Formula; Space group; System; Functional; Result
Sn₇As₆Te; R3̄, no. 148; spin-orbit: if heavy; Eliashberg theory (on r2SCAN's linear response, with PBEsol's spin-orbit correction); "superconducting critical temperature Tc from the isotropic Eliashberg equations 4.3 K; anisotropic Eliashberg Tc (r2SCAN, with any spin-orbit correction) 4.3 K; λ 0.77; r2SCAN logarithmically averaged phonon energy ħω_log, with the spin-orbit coupling correction if any 11.4 meV; γ (r2SCAN, with SOC correction if any) 21.54 mJ/(mol K²); clean-limit London penetration depth (r2SCAN, with any spin-orbit correction) 34 nm"
Ti₂VC₃; Immm, no. 71; -; isotropic Eliashberg theory in r2SCAN; superconducting critical temperature Tc from the isotropic Eliashberg equations 4.0 K
CaY7N8; Fm-3m; spin-orbit: if heavy; isotropic Eliashberg theory in r2SCAN; superconducting critical temperature Tc from the isotropic Eliashberg equations 0.0 K
CoCuSi₄; R3̄m, no. 166; spin-orbit: if heavy; isotropic Eliashberg theory in r2SCAN; superconducting critical temperature Tc from the isotropic Eliashberg equations 0.5 K